{"compound": "InGaZnO4 quenched into the amorphous state at 3 K ps⁻¹", "system": "O atom (of a hydroxyl; neighbours Zn at 2.02 Å (which has 4 O), Ga at 2.16 Å (5 O), In at 2.32 Å (6 O); H at 0.991 Å; 0.99 Å from the defect) at interstitial H (charge +1; as a hydroxyl; nearest metals Zn at 2.4 Å, Zn at 2.5 Å, In at 2.6 Å, Ga at 2.9 Å and In at 3.0 Å), spectral broadening 1 eV, measured ZnO peak used as the energy calibration standard", "method": "r2SCAN with half a core hole", "remark": "such values missed their lab check; a learned potential made the glass; includes a lasting rearrangement of the glass", "E_onset (O K-edge, σ = 0.25 Mb) [eV]": 533.68, "spectral centroid Ec of the oxygen K-edge absorption in the range 528 to 548 eV [eV]": 539.84, "energy position of peak 1 of 2 in the O K-edge X-ray absorption near-edge structure [eV]": 535.9, "O K-edge photoabsorption peak location (no. 2 of 2) [eV]": 540.1}